Relaxed structures from a DFT study of C on O's site next to N on O's site in ZrO2 (P21/c); on the O site with 3 Zr at a mean 2.09 Å and the O site with 3 Zr at a mean 2.09 Å

They can include metastable forms, forms that only their symmetry keeps from distorting, and reference structures, such as a clean host or a free molecule. Many lattices were held, and may come from another functional. Learned potentials proposed many of the starting structures, and made any amorphous part.

A supercell with the defect (1 C, 1 N, 94 O and 48 Zr atoms, charge +2, net moment 1 μB), relaxed in HSE06:
144
Lattice="-4.2917 -10.4497 -5.2508 4.2917 -10.4497 5.2508 -11.1685 5.2249 5.2802" pbc="T T T"
Zr -3.371 -10.208 -3.712
O -4.954 -9.107 -2.753
O -4.485 -11.798 -2.5
O -4.492 -6.57 -2.499
O -2.643 -14.833 -1.786
O -7.79 -9.595 -1.812
O -2.623 -9.549 -1.839
O -2.596 -4.213 -1.849
Zr -6.06 -10.659 -1.52
Zr -6.088 -5.474 -1.532
Zr -3.813 -13.288 -1.073
Zr -8.974 -8.072 -1.086
Zr -3.811 -8.043 -1.087
O -2.061 -17.539 -0.869
O -7.237 -12.168 -0.798
O -2.098 -12.183 -0.802
O -7.253 -6.973 -0.801
O -12.42 -6.95 -0.764
O -2.103 -6.92 -0.773
O -0.16 -19.618 -0.121
O -5.382 -14.427 -0.102
O -0.23 -14.396 -0.121
O -10.546 -9.181 -0.092
O -5.366 -9.18 -0.117
O -0.226 -9.198 -0.116
O -10.556 -3.955 -0.094
O -5.405 -3.976 -0.113
O -0.257 -3.942 -0.107
O -4.917 -11.718 0.127
O -10.084 -6.497 0.141
O -4.926 -6.493 0.127
O -3.02 -3.435 0.714
O -3.081 -13.935 0.825
O -8.203 -8.734 0.807
O -3.025 -8.724 0.804
O -13.343 -3.483 0.842
O -8.227 -3.513 0.808
Zr -1.339 -18.072 1.112
Zr -1.369 -12.862 1.088
Zr -6.477 -12.827 1.111
Zr -11.641 -7.624 1.127
Zr -6.494 -7.612 1.111
Zr -1.321 -7.616 1.114
Zr -11.634 -2.382 1.148
Zr -6.536 -2.389 1.132
Zr -1.297 -2.444 1.195
Zr 0.906 -15.438 1.524
Zr 0.886 -10.322 1.459
Zr -9.393 -10.229 1.543
Zr -4.239 -10.22 1.528
Zr -9.407 -5.009 1.549
Zr -4.239 -4.998 1.526
Zr 0.921 -5.028 1.543
Zr -4.258 0.211 1.539
Zr -4.264 -15.458 1.553
O -2.515 -16.537 1.795
O -2.528 -11.317 1.822
O -12.857 -6.12 1.848
O -7.689 -6.12 1.848
O -2.523 -6.098 1.826
O -2.515 -0.897 1.787
O -7.686 -11.352 1.852
O -7.705 -0.902 1.87
O -0.693 -14.363 2.51
O -5.827 -14.324 2.527
O -10.973 -9.123 2.536
O -5.803 -9.093 2.518
O -0.485 -9.121 2.541
O -10.967 -3.884 2.541
O -5.805 -3.875 2.505
O -0.654 -3.869 2.529
O -5.826 1.33 2.534
O -0.256 -11.849 2.698
O -5.339 -6.547 2.746
O -5.359 -17.024 2.763
O -10.505 -11.797 2.767
O -5.349 -11.78 2.759
O -10.524 -6.578 2.763
O -0.227 -6.565 2.774
O -10.523 -1.348 2.794
O -5.359 -1.336 2.764
O -8.662 -14.794 3.447
O -3.503 -14.801 3.435
O -8.624 -9.548 3.429
O -3.462 -9.532 3.425
O -3.464 -4.296 3.384
O -8.643 -4.328 3.46
O -8.638 0.868 3.457
Zr -6.905 -10.655 3.736
Zr -1.799 -10.682 3.737
Zr -12.084 -5.447 3.733
Zr -6.919 -5.434 3.736
Zr -1.792 -5.447 3.741
Zr -6.926 -15.895 3.757
Zr -12.071 -10.68 3.754
Zr -12.091 -0.206 3.758
Zr -6.916 -0.23 3.757
N 1.508 -10.12 4.039
Zr 0.336 -13.331 4.141
Zr -4.671 -2.815 4.15
Zr -4.697 -13.289 4.165
Zr -9.775 -13.229 4.189
Zr -9.821 -8.071 4.161
Zr -4.678 -8.044 4.16
Zr 0.417 -8.01 4.245
Zr -9.838 -2.837 4.191
Zr -9.801 2.342 4.181
C 1.629 -11.31 4.327
O -2.988 -12.175 4.454
O -8.101 -12.142 4.499
O -8.127 -6.921 4.493
O -2.969 -6.931 4.479
O -8.126 -1.74 4.499
O -6.245 -9.166 5.145
O -6.228 -3.945 5.134
O -1.13 -9.187 5.158
O -10.953 -11.698 5.396
O -5.784 -11.711 5.401
O -0.719 -11.735 5.395
O -10.935 -6.493 5.382
O -5.781 -6.485 5.37
O -0.625 -6.525 5.377
O -10.936 -1.272 5.421
O -5.785 -1.268 5.386
O -11.048 3.921 5.354
O -3.887 -3.504 6.035
O -9.062 -8.723 6.056
O -3.926 -8.727 6.072
O -9.086 1.719 6.092
O 1.171 -8.631 6.155
O -9.082 -3.537 6.177
Zr -7.344 -7.622 6.353
Zr -2.213 -7.64 6.384
Zr -7.352 -2.387 6.366
Zr -5.042 -4.996 6.742
Zr -5.114 -10.231 6.798
O -8.563 -11.329 7.132
O -3.368 -6.102 7.09
O -8.535 -0.88 7.101
O -8.505 -6.097 7.175
O -6.674 -9.11 7.783
O -6.646 -3.873 7.752
O -6.116 -6.605 7.986
Zr -7.462 -5.385 8.949
